Formula & Space group & Case & Method & Remark & E_surf [J m-2] \\
\hline
MgAgInSe3 & Cm & (010) surface, 8.5 Å film & optB88-vdW & doubtful: it includes the strain energy of another functional's geometry & 0.5 \\
CaZnP & C2/m & (001) surface, 12.5 Å film & hybrid DFT (HSE06) & doubtful: it includes the strain energy of another functional's geometry & 0.5 \\
(001) RhInO3 surface & #62 & 7.9 Å thick & SevenNet-l3i5+D3(BJ) (machine-learned potential) & - & 1.5 \\
TaNi & P4/nmm & (001) surface, 17.3 Å film & optB86b-vdW & doubtful: it includes the strain energy of another functional's geometry & 3.6 \\
LaVOSe2 & C2/m & (010) surface, 3.9 Å film & DFT-PBEsol & - & 0.5 \\
(11-20) CuCo surface & #166 & 7.4 Å thick & hybrid DFT (HSE06) & doubtful: it includes the strain energy of another functional's geometry & 1.5 \\
(001) RhMoTi3 surface & #63 & 8.8 Å thick & hybrid DFT (HSE06) & doubtful: it includes the strain energy of another functional's geometry & 2.3 \\
RhPt3Pd3 & R-3 & (10-11) surface, 11.4 Å film & hybrid DFT (HSE06) & doubtful: it includes the strain energy of another functional's geometry & 2.1 \\
Pd3Sb2 & Ibam & (010) surface, 10.9 Å film & DFT-PBEsol & - & 0.7 \\
(110) SnCuAg surface & #216 & 10.7 Å thick & HSE12s & doubtful: it includes the strain energy of another functional's geometry & 0.8 \\
(100) Al2ZrSi surface & #139 & 5.7 Å thick & PET-OMat-S (machine-learned potential) & - & 1.6 \\
LiZrRhSn & F-43m & (110) surface, 6.8 Å film & optB88-vdW & doubtful: it includes the strain energy of another functional's geometry & 1.6 \\
(001) orthorhombic MnCsO4 surface & - & 7.9 Å thick & SG4 & doubtful: it includes the strain energy of another functional's geometry & 0.1 \\
(100) MoV2O6 surface & #136 & 9.3 Å thick & PET-OMat-S (machine-learned potential) & - & 1.1 \\
(11-20) Pb2NaRbAs2 surface & #156 & 10.7 Å thick & r2SCAN+rVV10 & doubtful: it includes the strain energy of another functional's geometry & 0.5 \\
(010) BiSn5Se6 surface & #12 & 12.4 Å thick & vdW-DF-C09 & doubtful: it includes the strain energy of another functional's geometry & 0.6 \\
(110) ZnLa2Ca surface & #99 & 12.9 Å thick & r2SCAN+SOC & - & 0.7 \\
(100) AlAg2 surface & #129 & 10.0 Å thick & hybrid DFT (HSE06) & doubtful: it includes the strain energy of another functional's geometry & 0.9 \\
(100) Mo5V surface & #65 & 8.8 Å thick & PET-OMat-S (machine-learned potential) & - & 2.8 \\
(010) MoTa2HfC4 surface & #12 & 7.9 Å thick & HSE12+SOC & doubtful: it includes the strain energy of another functional's geometry & 3.5 \\
(111) NbRb2Cl6 surface & #225 & 23.0 Å thick & DFT-PBEsol & - & 0.1 \\
(100) Sr2ZnPBi surface & #36 & 8.8 Å thick & SevenNet-l3i5 (machine-learned potential) & - & 0.5 \\
Rb2TcCl2Br4 & I4/mmm & (101) surface, 5.8 Å film & DFT (r2SCAN) & - & 0.1 \\
(11-20) CoLa2Ba surface & #166 & 6.0 Å thick & vdW-DF2 & doubtful: it includes the strain energy of another functional's geometry & 0.6 \\
(110) WNbGe4 surface & #12 & 9.3 Å thick & DFT (LDA) & doubtful: it includes the strain energy of another functional's geometry & 2.0 \\
(001) rock-salt YSb surface & #225 & 15.3 Å thick & PET-OMat-S (machine-learned potential) & - & 0.5 \\
(100) D022 Ni3W surface & - & 8.9 Å thick & MEAM (force field) & - & 2.1 \\
(110) Ti2Se surface & #12 & 9.8 Å thick & r2SCAN+SOC & doubtful: it includes the strain energy of another functional's geometry & 1.4 \\
(10-10) In2AuPd surface & #164 & 10.9 Å thick & BEEF-vdW & doubtful: it includes the strain energy of another functional's geometry & 0.7 \\
(100) AuCuCs2I6 surface & #139 & 12.1 Å thick & DFT (r2SCAN) & - & 0.1 \\
(100) ordered Ga0.4Al0.6Sb surface & #119 & 6.5 Å thick & DFT-PBEsol & - & 0.6 \\
IrNi5 & Amm2 & (010) surface, 5.1 Å film & DFT (LDA) & doubtful: it includes the strain energy of another functional's geometry & 3.4 \\